Ba8Pt3Pd2 (C2/m, #12) by HISS => DOS within ~0.4 eV of E_F 0.442 states/eV per atom
SnSi10C (Pm, #6), neutral vacant silicon site (site 7 of 10), 48-atom host supercell, chemical potentials taken from the elemental phases by hybrid DFT (HSE06) (remark: doubtful: it includes the strain energy of another functional's geometry) => formation enthalpy 4.16 eV
MoVTe4 (P-3m1, #164), indium-for-vanadium substitution, 1 of 6 replaced by optPBE-vdW => net spin magnetisation per cell 5.955 μB, largest local magnetic moment (spin contribution) 1.236 μB
Mg11ScB4N12 (Cmmm, #65), intermediate defect pair by hybrid DFT (HSE06) (remark: doubtful: it includes the strain energy of another functional's geometry) => pair association energy (negative favors association) 0.410 eV
CaMnAsH (P4/nmm, #129), (100) surface, thickness t = 3.8 Å by DFT (PBEsol) => DOS within ~0.2 eV of E_F 0.706 states/eV per atom, degree of spin polarisation around E_F -48.62 %, largest local magnetic moment (spin contribution) 2.990 μB
RuAgF6 (P-31c), Ir substituting for Ru, 1 in 6 by DFT (r2SCAN) => unit-cell parameter a 5.170 angstrom, cell parameter along the c axis 10.12 angstrom, average nearest-neighbor distance at the 6-coordinate dopant site 1.903 angstrom, relative change in volume per atom -0.406 %
Ti3Se2 (I4/mmm, #139) by mBEEF => computed bandgap energy 0.00 eV
CsRbO2Cl (Cm, #8), (010) surface, thickness t = 7.3 Å by hybrid DFT (HSE06) (remark: doubtful: it includes the strain energy of another functional's geometry) => surface energy γ 0.14 J/m2
SrAg2Te2 (I4/mmm, #139), (100) surface, thickness t = 8.4 Å by DFT (r2SCAN) => ⟨d_NN⟩ 2.851 angstrom, extent of the slab's atomic coordinates along the surface normal 7.419 angstrom, minimum interatomic distance 2.729 angstrom
Y2Pt2Pd4B (I4/mmm) by rev-vdW-DF2 => DOS within ~0.4 eV of E_F 0.366 states/eV per atom
Pt2Pd7 (P-62m) by EAM (force field) => lowest optical-branch frequency at the BZ center (negative for an imaginary mode) 34.90 cm^-1
Y8CN3 (R-3m), neutral Y interstitial, 48-atom cell, from the pure elements by DFT (PBEsol) => formation enthalpy 3.66 eV
KAgC2 (P4/mmm, #123) by DFT (PBEsol) => atomic volume 23.5 Å^3/atom
RbAg3Te2 (C2/m, #12), (110) surface, thickness t = 13.0 Å by DFT (r2SCAN) => surface energy γ 0.28 J/m2
Ga3AlP2Sb2 (Amm2, #38), neutral vacant phosphorus site (next to 2 Al and 2 Ga), simulation box of 32 atoms by r2SCAN+SOC => computed highest occupied to lowest unoccupied eigenvalue gap 0.000 eV
BaLaNiRuO6 (I-4), (100) surface, 8.3 Å film by r2SCAN+rVV10 => CBM depth below vacuum 4.63 eV